Simulation summary

Calculations on the band of the Si-H stretch of SiH bonded to Ge and two Si (one mode per cell) at the reacting site before the step H* + Cl* → HCl(g) (at the two atoms of one dimer (Si-H and Ge-Cl)) on slab of Si(001) with an otherwise unterminated 2×1 surface (2.4 nm² cell) with PBEsol yield a vibrational frequency in the harmonic approximation of 2113 1/cm.
Calculations on the gas-phase reaction e + Sn(SH) → SH⁺ + Sn + 2e with B2GP-PLYP-D3(BJ)//ωB97X-D3(BJ) (remark: not checked against measurements; an atom's spin-orbit lowering may be too small) yield a thermochemical threshold E_th(0 K) of 13.28 eV.
Calculations on the conversion of Si(OH)(CH3)(OSiH3)2 and H2O to CH4 and Si(OH)2(OSiH3)2 in an aqueous medium (undissociated molecules at 1 mol/L in pure water, no explicit solvent) with PBE0-D3(BJ)/SMD//B3LYP-D4 (remark: checked against only a few measurements) yield a ΔG of reaction (25 °C) of -90.3 kJ mol⁻¹.
With transition-state theory with Eckart tunneling on ωB97M-V//ωB97X-D3(BJ), we obtain for the reaction NbF5(g) + Si2Cl6(g) → Nb(SiCl3)F4(g) + SiCl3F(g) (remark: not checked against measurements) a log10 of the per-collision reaction probability at 100 °C in the high-pressure limit of -23.1, a log10 of the per-collision reaction probability at 200 °C in the high-pressure limit of -19.5, a log10 of the per-collision reaction probability at 300 °C in the high-pressure limit of -17.1 and a log10 of the per-collision reaction probability at 400 °C in the high-pressure limit of -15.3.
Calculations on an ordered monolayer of the thiol C8H18S (R-SH → RS* + ½ H2, R = octyl) on bare (0001)-oriented ruthenium surface with rev-vdW-DF2 (remark: this kind of calculation missed its lab check) yield a most stable coverage by energy per molecule (among 3.97, 4.54 and 5.29) of 3.97 molecules/nm².
With B2GP-PLYP-D3(BJ)//ωB97X-D3(BJ), we obtain for Mo(OAc)2 → Mo(OAc) + OAc (gas phase) (remark: not checked against measurements) a bond strength (BDE, 0 K) of 5.54 eV.
With PBEsol ΔSCF on HSE06 geometries, we obtain for an Al atom (bonded to 6 O at 1.79 to 2.18 Å; 0.8 Å into the amorphous Al2O3 from the interface) in a stack of o-phase HfO2(100) on an amorphous Al2O3 layer (remark: atoms' shifts narrowly missed their lab check; one small model of the interface; the frozen core made Al's shifts 12% off in test molecules) an Al 2p binding energy shift relative to the average inside the amorphous Al2O3 of -0.62 eV, an initial-state Al 2p core-level shift with respect to the average line position inside the a-Al2O3 of -0.36 eV and a final-state contribution to the Al 2p core-level shift relative to the mean line inside the amorphous Al2O3 of -0.26 eV.
With PBE0-D3(BJ)//ωB97X-D3(BJ), we obtain for the gas-phase dissociative electron attachment e⁻ + MnO(OH) → MnO⁻ + OH (remark: not checked against measurements) a thermochemical threshold E_th(0 K) of 2.38 eV.
Calculations on a Cl_O center in rutile (titania) (with the pure elements as reservoirs) with rev-vdW-DF2 with HSE06 band edges (remark: not converged with the cell's size; not checked against measurements) yield a formation energy with the Fermi level at midgap of 2.43 eV and a lowest-formation-energy charge state at midgap of 1 e.
With r2SCAN + Boltzmann transport with a constant mean free path, we obtain for thiospinel CuIr2S4 (space group Fd-3m) (r2SCAN structure) (remark: not checked against measurements) a relative resistivity change in a transverse magnetic field (orbital effect, averaged over three axes, B times mean free path of 100 T nm) of 1.3 %, a relative resistivity change in a transverse magnetic field (orbital effect, averaged over three axes, B times mean free path of 1000 T nm) of 42 %, a longitudinal orbital magnetoresistance Δρ/ρ at Bℓ = 100 T nm, averaged over three axes of 0.81 % and a longitudinal orbital magnetoresistance Δρ/ρ at Bℓ = 1000 T nm, averaged over three axes of 20 %.
Calculations on an adatom of Au on free-standing monolayer MoS2 (2H) under 2% biaxial tension with rev-vdW-DF2 (remark: such values missed their lab check) yield a donor level (1+/0) above E_v of 0.27 eV, a donor level (1+/0) below E_c of 1.04 eV, an ε(+1/0) vs. vacuum of -5.78 eV, an acceptor level (0/1−) above E_v of 1.46 eV, an acceptor level (0/1−) below E_c of -0.15 eV and an ε(0/-1) vs. vacuum of -4.59 eV.
Calculations on an ordered monolayer of the thiol C11H22S (R-SH → RS* + H*, R = undec-10-enyl, H* on a surface anion) on bare monoclinic HfO2(-111) (2.29 molecules per nm², 1 per cell) with BEEF-vdW on rev-vdW-DF2 geometries (remark: this kind of calculation missed its lab check; such changes were mostly too negative) yield a work function shift ΔΦ on coating (vacuum-level step, excluding band bending) of -0.67 eV.
Calculations on 1L-GeS in the SnS-type phase (at +4% strain along the zigzag axis with the other axis held, relaxed from a polar start) with PBEsol (remark: not checked against measurements) yield a normal component of the 2D stress tensor along armchair (tension-positive convention) of 0.92 N/m and a zigzag component of the 2D stress (tension taken as positive) of 1.96 N/m.
With LDA, we obtain for Pca2_1 Hf0.5Zr0.5O2:Ge with 3.12% Ge on the cation sublattice and 3.12% uncompensated O vacancies on the O sublattice (stress-free, one quasi-random Zr16Hf15GeO62 cell, single domain, axis 1 the long one and 3 along the polarization as counted from fluorite) (remark: not checked against measurements) an elastic tensor component C44 of 85 GPa, an elastic tensor component C55 of 89 GPa and an elastic tensor component C66 of 121 GPa.
Calculations on Ba-doped polar orthorhombic ZrO2 (Pca2₁) with Ba on 3.12% of cation sites and charge-compensating vacancies on 1.56% of O sites ((111) film at -3% biaxial strain, one quasi-random Zr31BaO63 cell, uniform polarization reversal with oxygen crossing the cation planes, through Pbcm) with r2SCAN+rVV10 (remark: not checked against measurements) yield a transition-state energy for polarization switching, relative to the initial polar state of 95.1 meV per formula unit, an E_reversed − E_initial (dopants fixed in place) of -9.2 meV per formula unit, a P_s = ΔP/2 along the c axis of 59.3 μC/cm² and a spontaneous polarization P_s perpendicular to the film plane of 35.7 μC/cm².
Calculations on wurtzite Al0.75Sc0.25N with Ti on 8.33% of the cation sites and C on 8.33% of the anion sites (stress-free, one quasi-random Al32Sc12Ti4C4N44 cell) with LDA yield a piezoelectrically stiffened longitudinal sound velocity along the c axis of 8.61 km/s.
Calculations on the iodine–rhenium neutral-atom pair in isolation (lowest electronic state found) with scalar-relativistic r2SCAN yield a HOMO level at 1.5 Å separation of -3.93 eV, a HOMO level at 1.6 Å separation of -4.17 eV, a HOMO level at 1.8 Å separation of -4.80 eV, a HOMO level at 2 Å separation of -4.66 eV, a HOMO level at 2.2 Å separation of -4.58 eV and a HOMO level at 2.4 Å separation of -4.35 eV.
With r2SCAN, we obtain for the self-trapped-hole peroxide state (q = +2) in a-In-Ga-Zn-O with In:Ga:Zn = 10:1:1 (on atoms within a few Å of an O site at the top of the valence band, originally bonded to Zn at 1.91 Å, In at 2.09 Å, In at 2.11 Å, Fermi level at the conduction band minimum, against the perfect film) (remark: a learned potential made the glass; not checked against measurements, and a related check on crystals missed; one site in one model; the holes would rather be in the valence band) an E^f (q = +2) of 2.06 eV.
Calculations on a freestanding [2-1-10]-oriented nanowire, 0.58 nm in diameter, of molybdenum monophosphide (MoP) (space group P-6m2, No. 187) (6 atoms per repeat, as Mo3P3) with r2SCAN (remark: not checked against measurements; magnetic here, unlike the bulk, perhaps spuriously) yield a per-atom excess energy E_exc vs. bulk (0 K) of 1.428 eV atom⁻¹ and a (E − E_bulk)/A at 0 K (A the nominal surface area) of 2.32 J m⁻².
With transition-state theory on CCSD(T)//PBE0-D3(BJ), we obtain for the gas-phase reaction MoO2(Me-amd)2 + H2 → MoO2H(Me-amd) + HMe-amd (Me-amd: N,N'-dimethylacetamidinato) (remark: not checked against measurements) a log10 of the effective first-order rate constant in s⁻¹ for 100 Pa of coreactant at 200 °C of -9.9, a log10 of the effective first-order rate constant in s⁻¹ for 100 Pa of coreactant at 300 °C of -7.6 and a log10 of the effective first-order rate constant in s⁻¹ for 100 Pa of coreactant at 400 °C of -6.0.
Calculations on the reaction HfCl4 → HfCl3* + Cl* at a full inhibitor layer of iodoethane (bound by EtI → C2H4* + I* + ½ H2; 2.7 per nm²), less one molecule per cell, on bare W(110) (1.48 nm² cell, gas at 10 Pa) with transition-state theory on optB88-vdW//r2SCAN+rVV10 (remark: not checked against measurements; a lower path may exist; from a constrained structure, not a true saddle; the inhibitors move aside, over an unknown barrier; the reference layer relaxed to a lower form; the top may be a constrained point on the way into the layer; with estimated vibrations) yield a base-10 logarithm of the per-site net rate in s⁻¹ at 150 °C, assuming no competing reactions of 0.4, a base-10 logarithm of the per-site net rate in s⁻¹ at 250 °C, assuming no competing reactions of 2.3 and a base-10 logarithm of the per-site net rate in s⁻¹ at 350 °C, assuming no competing reactions of 0.5.
Calculations on an O atom (bonded to 3 Hf at 2.08 to 2.10 Å; 5.4 Å into the amorphous HfO2 from the interface) in a stack of all-amorphous HfO2-on-InGaZn4O7 stack with r2SCAN ΔSCF on HSE06 geometries (remark: atoms' shifts narrowly missed their lab check; one small model of the interface; includes this model's interface dipole) yield an O 1s binding energy shift relative to the average inside the amorphous InGaZn4O7 of -0.44 eV.
Calculations on Ca/Hf co-doped zinc-blende Al0.67Sc0.33N (2.08% Ca and 2.08% Hf, as fractions of cation sites) (stress-free, one quasi-random Al30Sc16HfCaN48 cell) with r2SCAN (remark: not checked against measurements) yield a relative energy (wurtzite phase = 0) of 120.8 meV per formula unit.
With PBEsol, we obtain for tetragonal (P42/nmc) ZrO2 with Ti on 12.5% of the cation sites (clamped to the polar phase's (001) plane at +2% biaxial strain, in its own lowest orientation, one quasi-random Zr28Ti4O64 cell) (remark: not checked against measurements; the tetragonal cell is distorted, and is tetragonal only on average) a shortest edge length of the pseudo-cubic unit cell of 5.024 Å, an intermediate edge length of the pseudocubic cell of 5.107 Å and a long-axis lattice parameter of the pseudocubic cell of 5.346 Å.
With rev-vdW-DF2, we obtain for the reaction (Cp)* → CHCHCHCHCH* on Si-terminated hexagonal MoSi2(10-11) (remark: this method missed its lab check) an intrinsic activation energy of the surface step, from the adsorbed reactant of 1.03 eV.
Calculations on gas-phase negative ion formation via e⁻ + AsOCl2 → AsOCl + Cl⁻ with B2GP-PLYP-D3(BJ)//ωB97X-D3(BJ) (remark: not checked against measurements) yield a thermochemical threshold E_th(0 K) of -2.48 eV.
Calculations on the gas-phase reaction ReBr → Re + Br with r2SCAN-D4//PBE0-D3(BJ) (remark: a ground state's spin is unsure; the program warned about an electronic state) yield a bond dissociation enthalpy (BDE) at 298 K of 268.2 kJ mol⁻¹.
Calculations on gaseous SiH3(OH)⁺ (doublet, cation of: silanol) with ωB97X-D3(BJ) yield a maximum integrated Hirshfeld spin density on one terminal H atom directly bound to the central Si of 0.29 and a Hirshfeld N_α − N_β for the hydroxo ligand of 0.10.
With ωB97M-V//r2SCAN+rVV10, we obtain for bis(cyclopentadienyl)dimethylhafnium adsorbed on a-Ta2O5 with an OH site density of 4.7 sites/nm² (1.27 nm² cell) (remark: not checked against measurements; one patch of a glass that a learned potential made; the slab has a lower form) a molecular E_ads, negative for exothermic adsorption of -1.47 eV.
With PBE0-D3(BJ), we obtain for gaseous CH3CH2CCH a μ_D of 0.86 D, a HOMO energy (E_HOMO) of -7.67 eV, a computed HOMO–LUMO separation of 7.51 eV, a zero-point correction of 222.8 kJ mol⁻¹ and an absolute entropy at 298 K and standard pressure of 289 J/(mol K).
Calculations on an O atom (neighbours Ga at 1.85 Å (which has 4 O), Zn at 1.96 Å (3 O), Zn at 1.99 Å (3 O), Zn at 1.99 Å (4 O); 2.73 Å from the defect) at an O vacancy holding one H (charge +1; as H on metal; the missing O was bonded to 1 Ga and 3 Zn; nearest metals Ga at 1.7 Å, Zn at 1.9 Å, Zn at 2.5 Å, Zn at 2.6 Å and Zn at 3.2 Å) in amorphous In-Ga-Zn oxide (In:Ga:Zn = 1:1:4) with HSE06 ΔSCF on r2SCAN geometries (remark: not checked against measurements; a learned potential made the glass; includes a lasting rearrangement of the glass; without the cell's charged background, about 0.2 eV higher per unit of positive charge) yield a ΔBE(O 1s) relative to the O mean in the defect-free film of 0.25 eV.
With B2GP-PLYP-D3(BJ)//ωB97X-D3(BJ), we obtain for the gas-phase dissociative electron attachment e⁻ + CoH(CO)2 → Co(CO)2 + H⁻ (remark: not checked against measurements; the double hybrid and the other functionals disagree; spin-contaminated) a thermochemical threshold E_th(0 K) of 0.74 eV.